DFT results

1. a-InGaZnO4 model prepared by cooling at 270 K/ps, O atom (neighbours Ga at 1.87 Å (which has 3 O), Zn at 2.04 Å (4 O), In at 2.18 Å (5 O), In at 2.29 Å (6 O); 3.25 Å from the defect) at an O vacancy (charge 0; the missing O was bonded to 1 In and 2 Ga; nearest metals Ga at 1.7 Å, In at 2.0 Å, Ga at 2.1 Å, Ga at 3.0 Å and Zn at 3.3 Å): HSE06 on r²SCAN geometries (remark: such values missed their lab check; a learned potential made the glass; the sign means little, as η is near 1) quadrupole coupling C_Q of ¹⁷O -2.75 MHz, field-gradient asymmetry η 0.94